Computed values

| formula | space group | functional | states at Fermi level with spin-orbit coupling [per eV per atom] |
|---|---|---|---|
| Cu1 Hf2 Sb3 | P-4m2 | r2SCAN | 0.55 |
| Bi2Te3-type In2Te3 | R-3m | r²SCAN+rVV10 | 0.24 |